We ran r2SCAN on HSE06 geometries on the nitrogen-yttrium pair (NO–YZr) in m-zirconium dioxide (charge -1, spin 1/2, on the O site with 4 Zr at a mean 2.21 Å, about C1 symmetry, nucleus: Zr with 6 O at 2.07 to 2.25 Å and 1 N at 2.25 Å, 2.25 Å from the atom with the most spin) (remark: this charge is never the stable one; the isotropic part is numerically unsure by about 3 MHz; the isotropic part lacks core polarization; in a test radical the isotropic part was over 25% off the all-electron value) and found that its isotropic ⁹¹Zr hyperfine coupling a is 11.4 MHz.